Simulation summary

r2SCAN predicts that the (010) monoclinic GdY17FeGa5O36 surface (No. 8) has an E_surf of 1.59 J/m^2.